Simulation summary

Compound	Symmetry	Case	Theory	Remark	Result
AuPdSn2	P-31m	-	DFT-PBEsol	-	mass density 10.74 g/cc; average nearest-neighbor distance ⟨d_NN⟩ 2.769 angstrom; a 7.197 angstrom; cell length c 5.589 angstrom; average nearest-neighbor distance at the 8-coordinate Pd site 2.777 angstrom
Sn2GeSi5	Pm	+4.5% biaxial strain in the (100) plane, other dimensions held	DFT-r2SCAN	-	ΔE vs. the undeformed cell 50.23 meV atom⁻¹; mean in-plane stress σ_∥ (positive = tensile) 6.796 GPa
ZrCu2Ag	Fm-3m	-	DFT-PBE	-	bulk modulus B 123 GPa
Au2P3	C2/m	at 4.5 GPa	PW91	-	calculated band gap 0.0 eV
HgZnS2	Cm	+3% uniaxial strain along [010]	SCAN	-	CBM effective mass 0.10 m_e
Cd6S3Se2Te	Cm	-	DFT-PBEsol	doubtful: the differences between the cells may be largely numerical noise or rounding	hole effective mass (harmonic mean over directions) 0.220 m_e
Sc3InN4	C2/m	-0.5% biaxial strain in the (001) plane	DFT-PBE	-	CBM effective mass 0.47 m_e
CsSrI3	Pm-3m	-	TPSS	-	atomic volume 55 Å^3/atom
YMnSb	Pnma	-	DFT-PBE	-	maximum site-projected spin moment 3.260 Bohr magnetons
CoFe	Cmmm	-	DFT-PBEsol	-	formation enthalpy 0.0 eV/atom
Pb2SnZrO6	P4/mmm	-	MACE-MPA-0 (machine-learned potential)	-	atomic volume 14 Å^3/atom
LuNbSe6	-	sheet	DFT-PBEsol	-	mean density of states in a window of roughly ±0.2 eV centred on E_F 0.250 states/eV per atom